We ran ωB97M-V//r2SCAN+rVV10 on BCl$_{3}$ on GaN(10-10) where each outermost Ga holds one OH and each outermost N holds one H (coverage 1.01 per nm², reacted: split into BOHCl2 (with OH from the surface, unbound) and Cl (on Ga), 1 B-Cl bond opened) (remark: not checked against measurements; other products may be lower) and found that its reactive adsorption energy from the gas (negative if exothermic) is -1.92 eV.
We ran rev-vdW-DF2 on CF$_{2}$/Ru(10-10), clean surface (coverage 1.09 per nm², reacted: split into CF (on Ru) and F (on Ru), 1 C-F bond opened) (remark: the same calculation in r2SCAN+rVV10 missed its lab check; other products may be lower) and found that its reactive adsorption energy from the gas (negative if exothermic) is -4.17 eV.
When BF$_{3}$ adsorbed on the clean AlN(10-10) surface (coverage 1.08 per nm², reacted: split into BF2 (on Al and N) and F (on Al), 1 B-F bond opened) is calculated with ωB97M-V//r2SCAN+rVV10 (remark: not checked against measurements; other products may be lower), the reactive adsorption energy from the gas (negative if exothermic) is -3.58 eV.
We ran RPBE on O$_{2}$/Re(0001), clean surface (coverage 0.95 per nm², reacted: split into 2 × O (on Re), 1 O-O bond opened) (remark: the same calculation in r2SCAN+rVV10 missed its lab check; other products may be lower) and found that its reactive adsorption energy from the gas (negative if exothermic) is -6.42 eV.
We ran RPBE-D3//r2SCAN+rVV10 on Sn(NMe2)4 adsorbed on Si(100)-(2×1), with one F on each dimer atom (coverage 0.85 per nm², reacted: split into SnC6H18N3F (with F from the surface, unbound) and C2H6N (on Si), 1 Sn-N bond opened) (remark: not checked against measurements; other products may be lower) and found that its reactive adsorption energy from the gas (negative if exothermic) is -1.07 eV.
When SiH$_{2}$I$_{2}$/Pt(111), clean surface (coverage 0.94 per nm², reacted: split into SiH (on Pt), H (on Pt) and 2 × I (on Pt), 1 Si-H and 2 I-Si bonds opened) is calculated with vdW-DF2 (remark: the same calculation in r2SCAN+rVV10 missed its lab check), the reactive adsorption energy from the gas (negative if exothermic) is -3.02 eV.
We ran rev-vdW-DF2//r2SCAN+rVV10 on Ti(NMe2)4 adsorbed on bare rutile TiO2(110) (coverage 0.87 per nm², reacted: split into TiC6H18N3 (on O and Ti) and C2H6N (on Ti), 1 Ti-N bond opened) (remark: not checked against measurements; depends on the slab's thickness; other products may be lower) and found that its reactive adsorption energy from the gas (negative if exothermic) is -2.86 eV.
We ran rev-vdW-DF2//r2SCAN+rVV10 on Ta(NMe2)5 adsorbed on Ge(100)-(2×1), with one OH and one H on each dimer, and every OH on the same side of the row (coverage 0.78 per nm², reacted: split into TaC8H25N4O (with OH from the surface, unbound) and C2H6N (on Ge), 1 Ta-N bond opened) (remark: not checked against measurements; other products may be lower) and found that its reactive adsorption energy from the gas (negative if exothermic) is -1.10 eV.
When SF6 adsorbed on bare β-Si3N4(0001) (coverage 0.67 per nm², reacted: split into SF2 (on N) and 4 × F (on Si), 4 S-F bonds opened) is calculated with r2SCAN+rVV10 (remark: not checked against measurements; the surface is metastable, as it has a lower form; other products may be lower), the reactive adsorption energy from the gas (negative if exothermic) is -13.29 eV.
We ran ωB97M-V//r2SCAN+rVV10 on trisilylamine adsorbed on hydroxylated wurtzite ZnO(0001), with 5.6 bridging OH per nm² (coverage 0.92 per nm², reacted: split into Si3NH8 (on O and Zn) and H (on Zn), 2 Si-H bonds opened and 1 Si-H bond formed) (remark: not checked against measurements; the slab has an unscreened polarization field; other products may be lower) and found that its reactive adsorption energy from the gas (negative if exothermic) is -2.32 eV.
We ran ωB97M-V//r2SCAN+rVV10 on SiH$_{2}$I$_{2}$ on hydroxylated β-Ga$_{2}$O$_{3}$(010) carrying 5.8 on-top and 5.8 bridging OH groups per square nanometre (coverage 0.73 per nm², reacted: split into SiH2I (on O) and I (on Ga), 1 I-Si bond opened) (remark: not checked against measurements; other products may be lower) and found that its reactive adsorption energy from the gas (negative if exothermic) is -2.09 eV.
When MoCl$_{5}$/Ta(110), clean surface (coverage 0.81 per nm², reacted: split into Mo (on Ta) and 5 × Cl (on Ta), 5 Mo-Cl bonds opened) is calculated with vdW-DF2 (remark: the same calculation in r2SCAN+rVV10 missed its lab check; other products may be lower), the reactive adsorption energy from the gas (negative if exothermic) is -8.04 eV.
When ZnEt2 adsorbed on bare amorphous HfO2 (coverage 0.84 per nm², reacted: split into ZnC2H5 (on O) and C2H5 (on Hf), 1 Zn-C bond opened) is calculated with RPBE-D3//r2SCAN+rVV10 (remark: not checked against measurements; one small patch, and a learned potential made the glass; other products may be lower), the reactive adsorption energy from the gas (negative if exothermic) is -1.65 eV.
We ran r2SCAN+rVV10 on acetic acid adsorbed on bare tetragonal SrTiO3(001), TiO2-ended (coverage 0.83 per nm², reacted: split into C2H3O2 (on Ti) and H (on O), 1 O-H bond opened) (remark: the real surface's reconstruction is left out; other products may be lower) and found that its reactive adsorption energy from the gas (negative if exothermic) is -2.35 eV.